Calculated properties

At the hybrid DFT (HSE06) level, W on Zn's site with added H near the interface of amorphous HfO2 on amorphous InGaZn4O7 (2.7 Å into the amorphous InGaZn4O7 from interface 1) (remark: one site in one model; one charge is only metastable; the glass itself may hold the carrier; includes a wider rearrangement of the stack; not checked against measurements) shows a transition level above valence band of amorphous InGaZn4O7 (+3/+2) of 2.54 eV.

According to hybrid DFT (HSE06), interstitial C near the interface of amorphous Al2O3 on amorphous InGaZn4O7 (3.5 Å into the amorphous InGaZn4O7 from interface 2, bonded to 3 O at charge +4, bonded to 1 In + 2 O at charge +2) (remark: one site in one model; one charge is only metastable; the glass itself may hold the carrier; includes a wider rearrangement of the stack; not converged with the cell's size; this method missed its lab check) has a transition level above valence band of amorphous InGaZn4O7 (+4/+3) of 3.12 eV, a transition level below conduction band of amorphous InGaZn4O7 (+4/+3) of -0.65 eV, a transition level above valence band of amorphous Al2O3 (+4/+3) of 3.32 eV and a transition level below conduction band of amorphous Al2O3 (+4/+3) of 2.12 eV.